Experimentally, RbMnF3 (Pm-3m) has a refractive index of 1.483.
Q: What does DFT (PBEsol) give for perovskite RbMnF$_{3}$ (r2SCAN+U relaxed structure) (remark: on the structure from r²SCAN+U, of the electrons alone, at long wavelengths)?
A: The real part of the refractive index is 1.66 and the optical anisotropy Δn is 0.000.

Experimentally, MgAl2O4 (Fd-3m) has a refractive index of 1.72 (cubic spinel, ceramic).
Q: What does DFT-LDA give for normal spinel MgAl$_{2}$O$_{4}$ (remark: of the electrons alone, at long wavelengths)?
A: The real part of the refractive index is 1.75 and the optical anisotropy Δn is 0.000.